HSE06 on r²SCAN geometries predicts that a Ga atom (neighbours O at 1.85, 1.87 and 1.95 Å; nearest metal Zn at 2.81 Å; 1.97 Å from the defect) with the most spin in its sphere at an O vacancy holding one H (charge 0; as H on metal; the missing O was bonded to 2 Ga and 1 Zn; nearest metals Zn at 1.9 Å, Ga at 2.0 Å, Ga at 2.0 Å, Zn at 2.5 Å and Ga at 3.3 Å) in amorphous Ga-Zn oxide (Ga:Zn = 1:2) (remark: not checked against measurements; a learned potential made the glass; it may ionize in a larger cell; this method's Ga and In couplings were 30 to 70% too small in two measured radicals; the isotropic part lacks core polarization; this form is never the stable one in HSE06) has an isotropic ⁶⁹Ga hyperfine coupling of 2436 MHz, a principal ⁶⁹Ga hyperfine value (smallest in size) of 2360 MHz, a principal ⁶⁹Ga hyperfine value (middle in size) of 2365 MHz and a principal ⁶⁹Ga hyperfine value (largest in size) of 2583 MHz.
PBEsol ΔSCF on r²SCAN+rVV10 geometries predicts that a surface Cu atom (bonded to H and 9 Cu, and to Si of the adsorbate; 0.1 Å above the adsorbate-free surface's top heavy atom) beside reacted SiHCl3 (split into Cl2HSi (on Cu) and Cl (on Cu)) on pristine copper (111) substrate (surface coverage 1.14 nm⁻²) (remark: its lab check passed, but had no case like this; other products may be lower) has a core-level Cu 2p3/2 binding energy (from the Fermi level, calibrated to one measured line) of 933.12 eV and a core-level Cu 2p3/2 binding-energy shift (relative to the substrate's own line) of 0.31 eV.
r²SCAN+rVV10 gives anatase (TiO₂)_16 containing 1 substitutional Ce at Ti positions (C2 crystal, free of mechanical stress) (remark: not checked against measurements) an effective coordination number of Ce of 5.9, a largest displacement of Ce from its ideal site of 0.01 Å and a largest displacement of O from its ideal site of 0.24 Å.
r²SCAN-D4/SMD//B3LYP-D4 predicts that the aqueous cleavage of the Hf-O bond of Hf(OH)3-OAl(OH)2(H2O) (a cluster model of doped or mixed HfO2) by water (hydrolysis pathway, in pure water, 3 extra water molecules treated explicitly) (remark: this method missed its lab check; the change with temperature is unreliable; the metal has fewer neighbors than in many solids, so may react far more easily than its film; the metal may hold too few waters; ωB97M-V's barriers on metals are below measured ones; forms with a further bridge, which can be much lower, were left out) has a log10 of the Eyring rate per bond in s⁻¹ (80 °C, in pure water) of 4.6 and a log10 of the Eyring rate per bond in s⁻¹ (160 °C, in pure water) of 5.9.